InF3(01-12), reaction InBr2* + F* + HBr(g) → InBr3* + HF(g) at a top In atom (originally bonded to 6 F), 1.17 nm² cell by r2SCAN+rVV10 (remark: not checked against measurements; a state may be metastable) → reaction energy of ligand uptake 0.02 eV
fluorinated wz-ZnO(10-10), 11.9 F nm⁻², reaction Zn* + F* + NH3(g) → Zn(NH2)* + HF(g) at a top Zn atom (originally bonded to 4 F and 1 O), lateral cell area of 1.34 nm² by HSE06-D3(BJ)//r2SCAN+rVV10 (remark: not checked against measurements; the surface is metastable, as it has a lower form) → reaction energy of ligand uptake -0.09 eV
HfF4 (100), reaction Hf* + F* + SiCl4(g) → HfCl* + SiFCl3(g) at a top Hf atom (originally bonded to 6 F), lateral cell area of 1.52 nm² by r2SCAN+rVV10 (remark: not checked against measurements) → reaction energy of ligand uptake -0.30 eV
amorphous Al2O3 surface with an F coverage of 7.2 nm⁻², reaction Al(CH3)2* + F* + Al(CH3)3(g) → Al(CH3)3* + AlF(CH3)2(g) at a top Al atom (originally bonded to 2 O and 2 F), lateral cell area of 1.11 nm² by RPBE//r2SCAN+rVV10 (remark: not checked against measurements; a state may be metastable; one patch of a glass that a learned potential made; the surface is metastable, as it has a lower form) → reaction energy of ligand uptake 1.29 eV
sixfold-coordinated site on ScF3(100), reaction Sc(acac)* + F* + Hacac(g) → Sc(acac)2* + HF(g) at a top Sc atom (originally bonded to 6 F), lateral cell area of 1.62 nm² by rev-vdW-DF2//r2SCAN+rVV10 (remark: not checked against measurements; a state may be metastable; crowded by its periodic images) → reaction energy of ligand uptake 0.24 eV
β-ZrF4(100) decorated with a single ZrF4 unit, reaction Zr(CH3)3* + F* + CH4(g) → Zr(CH3)4* + HF(g) at the added Zr atom (originally bonded to 6 F), lateral cell area of 1.54 nm² by HSE06-D3(BJ)//r2SCAN+rVV10 (remark: not checked against measurements) → reaction energy of ligand uptake 2.76 eV
glassy AlOF, reaction Al(hfac)2* + F* + Hhfac(g) → Al(hfac)3* + HF(g) at a top Al atom (originally bonded to 4 F and 2 O), after surface restructuring, in a cell of 1.39 nm² by ωB97M-V//r2SCAN+rVV10 (remark: not checked against measurements; a state may be metastable; crowded by its periodic images; one site of one small amorphous model) → reaction energy of ligand uptake 1.04 eV
clean TiO2(110) (rutile), reaction Ti(CF3COO)3* + CF3COOH(g) → Ti(CF3COO)4* + H* (on O) at a top Ti atom (originally bonded to 5 O), lateral cell area of 1.15 nm² by rev-vdW-DF2//r2SCAN+rVV10 (remark: not checked against measurements; a state may be metastable; crowded by its periodic images; sensitive to the slab's thickness) → reaction energy of ligand uptake -0.89 eV